Task: estimate the r²SCAN result for Pt₅Ir₃P₃ (space group R3m, rhombohedral).
Answer: elastic shear modulus 71 GPa and Young's modulus (Y) 194 GPa

Q: What does r2SCAN+rVV10 give for SnTiCu₂RbCsO₆ (space group P2₁/m, monoclinic)?
A: The elastic shear modulus is 15 GPa and the Young's modulus (Y) is 38 GPa.

Q: What does r2SCAN+U give for Ni₄GeO₆ (space group C2/m, monoclinic)?
A: The elastic shear modulus is 99 GPa and the Young's modulus (Y) is 250 GPa.

Task: estimate the r²SCAN result for Nb₉Ta₃Ga₂Sc₉CoO₄₈ (space group P2, monoclinic).
Answer: elastic shear modulus 74 GPa and Young's modulus (Y) 197 GPa

Task: estimate the r2SCAN+D4 result for Sb2Po3 (space group R-3m).
Answer: elastic shear modulus 20 GPa and Young's modulus (Y) 51 GPa

Task: estimate the r²SCAN result for Ti₂PtO₆ (space group P3̄1m, trigonal).
Answer: elastic shear modulus 130 GPa and Young's modulus (Y) 332 GPa

Task: estimate the PBEsol result for Ru₃Y₅ (space group P6₃/mcm, hexagonal).
Answer: elastic shear modulus 37 GPa and Young's modulus (Y) 98 GPa

Q: What does r2SCAN+D4 give for Bi₅AuPt₃Te₃ (space group P3m1, trigonal)?
A: The elastic shear modulus is 20 GPa and the Young's modulus (Y) is 52 GPa.

Task: estimate the r2SCAN+rVV10 result for Ga₄In₂S₉ (space group Cmc2₁, orthorhombic).
Answer: elastic shear modulus 19 GPa and Young's modulus (Y) 50 GPa

Q: What does r2SCAN+rVV10 give for Al₂Te₃ (space group Cc, monoclinic)?
A: The elastic shear modulus is 19 GPa and the Young's modulus (Y) is 48 GPa.

Task: estimate the r²SCAN result for Ta₃TiLiN₅ (space group C2, monoclinic).
Answer: elastic shear modulus 195 GPa and Young's modulus (Y) 475 GPa

Q: What does r2SCAN+rVV10 give for MgAl2SnSb4 (space group I-4)?
A: The elastic shear modulus is 24 GPa and the Young's modulus (Y) is 62 GPa.